Computed values

According to r2SCAN, VCr3Mn4 (Pmmm) (remark: may be wrong, to judge by measurements) has a mean V spin magnetic moment including the spin polarization it induces of 2.43 μ_B. At the r2SCAN level, Ag₃RuO₄ (P4₁22, no. 91) shows a mean Ru spin magnetic moment including the spin polarization it induces of 2.89 μ_B. At the r2SCAN level, Ba3Mn2O6 (I4/mmm) shows a mean Mn spin magnetic moment including the spin polarization it induces of 3.94 μ_B. According to r2SCAN, A-site-ordered perovskite CaCu₃Fe₄O₁₂ (Im3̄, no. 204) has a mean Fe spin magnetic moment including the spin polarization it induces of 4.32 μ_B. At the r2SCAN+U level, Ba3CoO5 (I4/mcm) shows a mean Co spin magnetic moment including the spin polarization it induces of 5 μ_B. According to r2SCAN+U, MnZrNbO₆ (P4₂nm, no. 102) has a mean Mn spin magnetic moment including the spin polarization it induces of 4 μ_B. At the r2SCAN+U level, RbCrF₄ (C2/c, no. 15) shows a mean Cr spin magnetic moment including the spin polarization it induces of 3 μ_B. At the r2SCAN+U level, MnF₃ (Pbam, no. 55) shows a mean Mn spin magnetic moment including the spin polarization it induces of 4 μ_B. According to r2SCAN+U, CuRuTeO₆ (C2/c, no. 15) has a mean Cu spin magnetic moment including the spin polarization it induces of 1 μ_B and a mean Ru spin magnetic moment including the spin polarization it induces of 2 μ_B. At the r2SCAN+U level, SrFeTeO₆ (P3̄1c, no. 163) shows a mean Fe spin magnetic moment including the spin polarization it induces of 4 μ_B. According to r2SCAN+U+rVV10, ordered Cs₁.₅K₀.₅MnBr₄ (P3̄m1, no. 164) has a mean Mn spin magnetic moment including the spin polarization it induces of 5 μ_B. According to r2SCAN, Mg₃MnTe₄ (P4̄m2, no. 115) has a mean Mn spin magnetic moment including the spin polarization it induces of 4.9 μ_B. At the r2SCAN level, Ti2PdPt (P4/mmm) shows a mean Ti spin magnetic moment including the spin polarization it induces of 0.76 μ_B. According to r2SCAN+U+rVV10, RbTl₂MnCl₅ (I4/mcm, no. 140) has a mean Mn spin magnetic moment including the spin polarization it induces of 5 μ_B. At the r2SCAN+rVV10 level, CaCuCrTe₃ (P2₁/m, no. 11) shows a mean Cr spin magnetic moment including the spin polarization it induces of 3 μ_B. According to r2SCAN, Hf₂Cr₃Si (R3̄m, no. 166) (remark: With all its spins parallel, the crystal lies 4.5 meV per spin above this order in r2SCAN, which is far less than in the model. So its spins don't follow the model, and none of these values can be relied on) has a mean Cr spin magnetic moment including the spin polarization it induces of 0.77 μ_B. At the r2SCAN level, ZnRuTaO₆ (P4₂nm, no. 102) shows a mean Ru spin magnetic moment including the spin polarization it induces of 2.88 μ_B. At the r2SCAN level, Mg6ZnFeO8 (Cmmm) shows a mean Fe spin magnetic moment including the spin polarization it induces of 3.9 μ_B. According to r2SCAN, AgRuO₃ (R3̄c, no. 167) has a mean Ru spin magnetic moment including the spin polarization it induces of 2.47 μ_B. According to r2SCAN+U, Li4NiWO6 (C2) has a mean Ni spin magnetic moment including the spin polarization it induces of 2 μ_B. At the r2SCAN level, W2Mn3Fe (R-3m) shows a mean Mn spin magnetic moment including the spin polarization it induces of 2.08 μ_B and a mean Fe spin magnetic moment including the spin polarization it induces of 1.94 μ_B. According to r2SCAN, Ag6InF12 (R-3) has a mean Ag spin magnetic moment including the spin polarization it induces of 0.50 μ_B. At the r2SCAN+U level, EuGdAuTe₃ (P2₁/m, no. 11) shows a mean Eu spin magnetic moment including the spin polarization it induces of 6.97 μ_B and a mean Gd spin magnetic moment including the spin polarization it induces of 6.98 μ_B. According to r2SCAN, Ba2InHfO6 (Fm-3m) has a mean O spin magnetic moment including the spin polarization it induces of 0.17 μ_B.